formula  theory  remark  result
amorphous Sm0.8Zr0.2O1.16N0.29 on 4H-SiC  r2SCAN with hybrid band edges  a learned potential made the glass; this method failed a lab check: barrier for electrons; 4f levels left out  conduction-edge offset (Sm0.8Zr0.2O1.16N0.29 minus 4H-SiC) 0.028 eV
WIr on a diamond(001) substrate  r2SCAN with HSE06 band edges  this method failed its lab check  n-type SBH 4.41 eV; p-type SBH 0.89 eV
LaPb3 on a 3C-SiC(001) substrate  DFT-r2SCAN  -  interfacial energy γ 1.69 J/m^2
Pt3Sr/a-Al2O3 interface  DFT-r2SCAN  a learned potential made the glass; this method failed a lab check: effective work function on HfO₂  Φm,eff 3.677 eV